First-principles data

compound, symmetry, method, result
MnPt5As, P4/mmm, r²SCAN, volume-specific absorption cross-section σ_abs/V of a small sphere in H₂O (400–700 nm) 12 μm²/μm³; volume-specific absorption cross-section σ_abs/V of a small sphere in H₂O (700–1350 nm) 3.5 μm²/μm³
C7H9CoNO7, P-1, HSE06, calculated min. direct gap 4.02 eV
Ag5GaTe6, C2/m, r²SCAN+rVV10, Ag 4d contribution to N(E_F) in states per eV per Ag atom 0.13; Ga 4s contribution to N(E_F) in states per eV per Ga atom 0.093; Ga 4p contribution to N(E_F) in states per eV per Ga atom 0.089; Te 5s contribution to N(E_F) in states per eV per Te atom 0.013; Te 5p contribution to N(E_F) in states per eV per Te atom 0.61
Hf2Rh5P, Pbam, r²SCAN, volume-specific absorption cross-section σ_abs/V of a small sphere in H₂O (400–700 nm) 9.2 μm²/μm³; volume-specific absorption cross-section σ_abs/V of a small sphere in H₂O (700–1350 nm) 3.2 μm²/μm³
La3Cr2C6, P63/m, r²SCAN, enthalpy of formation -0.28 eV per atom
Ag3(AsO4)2, P-1, r²SCAN, minimum arsenic–oxygen bond distance d_min 1.66 Å; minimum silver–oxygen bond distance d_min 2.04 Å
CrO(SO4), Pnma, r²SCAN+U, D(E_F) 0.074 per eV per atom
LiMgIrO4, Imma, r²SCAN, absolute value of the nuclear quadrupole coupling constant of magnesium 2.82 MHz; highest Mg NQR frequency 0.764 MHz
orthorhombic silicon disulfide, -, r²SCAN+rVV10, band gap pressure coefficient -174 meV/GPa; calculated dE_g/d ln V 2.13 eV; calculated direct-gap volume deformation potential a_V 1.26 eV; bulk modulus under hydrostatic loading 12.2 GPa
Ba9Sn3N2, P-3m1, r²SCAN, calculated bandgap 0.00 eV
CaLa2Ni6, P6/mmm, r²SCAN, Bader partial charge averaged over Ca sites 1.37 e; Bader partial charge averaged over La sites 1.44 e; Bader partial charge averaged over Ni sites -0.71 e
Sc2IrAgGa4, Amm2, r²SCAN, Bader partial charge averaged over Sc sites 1.58 e; Bader partial charge averaged over Ir sites -1.71 e; Bader partial charge averaged over Ag sites -0.99 e; Bader partial charge averaged over Ga sites -0.12 e
Cs3TeO4Cl, P-43m, r²SCAN+rVV10, electric field gradient (EFG) V_zz at cesium nuclei -8.96 ×10²¹ V/m²; (V_xx − V_yy)/V_zz at the Cs site 0.00; absolute value of the nuclear quadrupole coupling constant of cesium 0.743 MHz; highest Cs NQR frequency 0.159 MHz; electric field gradient (EFG) V_zz at tellurium nuclei 0.00 ×10²¹ V/m²; electric field gradient (EFG) V_zz at chlorine nuclei 0.00 ×10²¹ V/m²
KPb2CrBr8, P2/m, r²SCAN+U+rVV10, minimum chromium–bromine bond distance d_min 2.53 Å; minimum lead–bromine bond distance d_min 2.93 Å; minimum potassium–bromine bond distance d_min 3.11 Å
Rb2ReF6, P-3m1, r²SCAN, net magnetic moment μ 0.00 μB per atom
Pd3PtSe8, R-3m, r²SCAN+rVV10, ε_2^inter(0.5 eV) 5.7; ε_2^inter(0.75 eV) 6.5; ε_2^inter(1 eV) 14; ε_2^inter(1.25 eV) 24; ε_2^inter(1.5 eV) 24; ε_2^inter(2 eV) 23
NaNbOBr4, C2, HSE06, calculated bandgap 2.56 eV
Mn2Co2NiRhGa2, P-4m2, r²SCAN, minimum manganese–cobalt bond distance d_min 2.49 Å; minimum manganese–nickel bond distance d_min 2.49 Å; minimum cobalt–gallium bond distance d_min 2.50 Å; minimum rhodium–gallium bond distance d_min 2.54 Å
Ca12MgAg6, Im-3, r²SCAN, Bader partial charge averaged over Ca sites 1.19 e; Bader partial charge averaged over Mg sites -3.29 e; Bader partial charge averaged over Ag sites -1.83 e
Ba2Zn2Si, C2/m, r²SCAN, bulk modulus under hydrostatic loading 30.7 GPa
Na6Co(SO4)4·4H2O, P-1, r²SCAN+U, calculated min. direct gap 4.01 eV
Sc6NiTe2, P-62m, r²SCAN, volume scaling exponent of the magnetic moment 0.38; bulk modulus under hydrostatic loading 77.2 GPa
CsGaUO2(PO4)2, P-1, r²SCAN, 6d orbital population per U atom (occupied states) 1.7; U 6d-band center vs. VBM (occupied states) -3.27 eV; 5f orbital population per U atom (occupied states) 2.6; U 5f-band center vs. VBM (occupied states) -1.51 eV; 3p orbital population per P atom (occupied states) 1.0; P 3p-band center vs. VBM (occupied states) -5.03 eV
YPd8, I4/mmm, r²SCAN, ε_2^inter(0.5 eV) 60; ε_2^inter(0.75 eV) 48; ε_2^inter(1 eV) 40; ε_2^inter(1.25 eV) 32; ε_2^inter(1.5 eV) 25; ε_2^inter(2 eV) 16